DFT results

| Compound | Symmetry | Functional | Result |
|---|---|---|---|
| NiMn3(PO4)4 | Pm, no. 6 | r2SCAN+U | nearest-neighbour bond length d(P–O) 1.49 Å; nearest-neighbour bond length d(Mn–O) 1.87 Å; nearest-neighbour bond length d(Ni–O) 1.93 Å |
| C8H8Ag2CoN6O11 | P-1, no. 2 | r2SCAN+rVV10 | 4d-projected electron count per Ag site in the occupied bands 9.8; normalized first moment of the occupied Ag 4d projected density of states about the VBM -1.96 eV; 3d-projected electron count per Co site in the occupied bands 7.2; normalized first moment of the occupied Co 3d projected density of states about the VBM -1.74 eV; 2p-projected electron count per C site in the occupied bands 2.0; normalized first moment of the occupied C 2p projected density of states about the VBM -6.55 eV |
| Rb4Pm3TmS8 | R-3m, no. 166 | r2SCAN+rVV10 | density-of-states mass of conduction electrons 0.78 m₀; effective conduction band density of states (300 K) 1.7e+19 cm⁻³; CB1–CB2 separation 0.03 eV; mh 0.89 m₀; effective hole mass for density of states calculations 1.8 m₀; effective density of states in the valence band at 300 K 5.9e+19 cm⁻³ |
| Y2Fe2B2C | C2/m | DFT (r2SCAN) | max. atomic-sphere spin moment ms 0.63 μ_B |
| Sc6AuZn5 | Cmmm, no. 65 | DFT (r2SCAN) | plasma energy ħω_p 3.53 eV; Fermi-surface rms average of vF 3.61 ×10⁵ m/s; resistivity–mean free path product (ρλ) 15.1 ×10⁻¹⁶ Ω m²; ħω_p,min 2.86 eV; largest principal value of ωp 4.07 eV; product of resistivity and electron mean free path along the most favourable axis 11.5 ×10⁻¹⁶ Ω m² |
| CsNaAl2Cl8 | R-3, no. 148 | r2SCAN+rVV10 | ab-plane hole mass 10 m₀; m*h,∥c 9.3 m₀ |
| V3W3B4 | Amm2, no. 38 | DFT (r2SCAN) | elastic stiffness constant C11 578 GPa; elastic stiffness constant C12 188 GPa; elastic stiffness constant C13 187 GPa; elastic stiffness constant C22 597 GPa; elastic stiffness constant C23 183 GPa; elastic stiffness constant C33 572 GPa |
| AgAu7Ga2Sb2 | I4/mmm, no. 139 | DFT (r2SCAN) | 4p-projected electron count per Ga site in the occupied bands 2.0; normalized first moment of the occupied Ga 4p projected density of states about EF -3.45 eV; 5s-projected electron count per Sb site in the occupied bands 1.9; normalized first moment of the occupied Sb 5s projected density of states about EF -9.20 eV; 5p-projected electron count per Sb site in the occupied bands 3.3; normalized first moment of the occupied Sb 5p projected density of states about EF -3.37 eV |
| TlSe-type KInS2 | - | DFT (r2SCAN) | elastic stiffness constant C11 49.2 GPa; elastic stiffness constant C12 11.4 GPa; elastic stiffness constant C13 8.9 GPa; elastic stiffness constant C33 102 GPa; elastic stiffness constant C44 11.7 GPa; elastic stiffness constant C66 11.9 GPa |
| CoPtZnAl | F-43m, no. 216 | DFT (r2SCAN) | average atomic basin volume of cobalt from Bader analysis 13.4 Å^3; average atomic basin volume of platinum from Bader analysis 23.2 Å^3; average atomic basin volume of zinc from Bader analysis 10.5 Å^3; average atomic basin volume of aluminum from Bader analysis 5.4 Å^3 |
| Cd4BeSe5 | I-4, no. 82 | r2SCAN+rVV10 shifted to the HSE06 gap | calculated absorption onset relative to the band gap 0.03 eV; energy at which direct absorption first reaches 10 per micrometre 3.22 eV; direct-transition absorption coefficient α(589 nm) 2.5 per μm; ideal solar cell efficiency for a 0.5 μm thick absorber with direct absorption only 22.1 % |
| Sc4RhPt2 | R-3m, no. 166 | DFT (r2SCAN) | bulk modulus B 122 GPa |